DFT results

| Formula | Symmetry | System | Theory | Remark | Calculated E_gap [eV] | experiment |
|---|---|---|---|---|---|---|
| double perovskite Ba2YSbO6 | Fm-3m | - | r2SCAN0 | - | 7.0 | - |
| rhombohedral As1 Au3 H3 La3 P2 | R3, No. 146 | - | HSEsol | - | 0.6 | - |
| CrSi | Pm-3m | - | r2SCAN meta-GGA | - | 0.0 | CrSi (P213): band gap = 0 eV (metallic, no gap) |
| hexagonal S1 Se1 V1 | P6_3mc, No. 186 | - | r2SCAN meta-GGA | not the ground state; doubtful | 0.0 | - |
| triclinic C18H12AuS12 | P-1, No. 2 | - | DFT-LDA | - | 0.0 | - |
| tetragonal Cu1 Nb2 Ru6 Ta3 | P4mm, No. 99 | - | HSE06 hybrid DFT | - | 0.0 | - |
| TiNiAl2 | P4/mmm | - | r2SCAN+rVV10 | - | 0.0 | - |
| monoclinic lanthanum zirconium oxide | C2/m, No. 12 | +3% (001) biaxial strain | HSE06 hybrid DFT | - | 5.5 | - |
| rhombohedral Cd1 O6 Sc2 Sn1 | R3, No. 146 | +1% axial strain in the [0001] direction | HSE06 hybrid DFT | - | 4.2 | - |
| monoclinic Se3 Te1 Zr2 | C2/m, No. 12 | +1.5% strain along the [010] axis, no transverse cell relaxation | HSE06+D3 | - | 0.6 | - |
| hexagonal Ga2 Lu3 Ru1 Zn3 | P-62m, No. 189 | in the Sc3RuGa2Zn3 lattice | GGA-PBEsol | - | 0.0 | - |
| cubic Au1 F6 I1 | Fm-3m, No. 225 | - | HSE06 hybrid DFT | - | 1.6 | - |
| monoclinic AlNbO4 | C2/m | +4.5% shear strain between [100] and [010] | DD-RSH-CAM | - | 6.8 | - |
| trigonal Cd4 Hg2 S3 Se3 | P3m1, No. 156 | +1.6% (0001) biaxial strain | GW (G0W0 from r2SCAN) | - | 0.7 | - |
| rhombohedral Mn1 Se8 W3 | R-3m, No. 166 | - | PBEsol+DMFT | - | 0.0 | - |
| tetragonal Ge1 Hf1 Ta1 | I4/mmm, No. 139 | - | HSE06 hybrid DFT | - | 0.0 | - |
| orthorhombic zinc metagermanate | Pnma, No. 62 | - | HSE06 hybrid DFT | - | 3.9 | - |
| triclinic Ge3 N4 O2 Si1 | P1, No. 1 | - | B1WC | - | 4.9 | - |
| hexagonal Co3 Nb2 Si1 | P6_3/mmc, No. 194 | - | optB88-vdW | - | 0.0 | - |
| Sn2As2Te5 | P-3m1 | -0.5% biaxial strain in the (0001) plane | r2SCANh | doubtful | 0.4 | - |
| C18H12N4 | P-1 | +1.5% biaxial strain in the (001) plane | HSE06+D3 | - | 2.4 | - |
| orthorhombic Al2 Cr1 Ni3 | Cmmm, No. 65 | moments aligned ↑↑↓ | GGA-PBEsol | - | 0.0 | - |
| rhombohedral Mg2 O6 Sb1 Sc1 | R3, No. 146 | - | GGA-PBEsol | - | 3.7 | - |
| Ag4In3Sn3 | P2/c | on the lattice of Ni4In3Sn3 | HSE06 hybrid DFT | - | 0.0 | - |
| rhombohedral CaS2C2O6H6 | R-3, No. 148 | in the CaS2C2O6F6 lattice | LC-ωPBE | - | 11.6 | - |
| monoclinic C5H4N2O2 | P2_1/m, No. 11 | P = 3 GPa | rVV10 | - | 2.6 | - |
| tetragonal Ag1 Al1 Si1 Te4 | I-4, No. 82 | +2.4% strain along the [001] axis, no transverse cell relaxation | HSE06 hybrid DFT | - | 2.0 | - |
| trigonal Hg5 Mg1 S2 Te4 | P3m1, No. 156 | -1.2% (0001) biaxial strain | N12-SX | - | 0.0 | - |
| tetragonal C6H8FNTe2 | P4_1, No. 76 | - | rVV10 | - | 1.4 | - |
| SrMgZnSi2 | P42/mmc | - | TM | - | 0.0 | - |
| tetragonal Ga5 Mn2 | P4/mbm, No. 127 | - | PBEsol+DMFT | - | 0.0 | - |
| RuTiTaO6 | P42nm | -0.5% biaxial strain in the (001) plane | HSE06 hybrid DFT | - | 1.7 | - |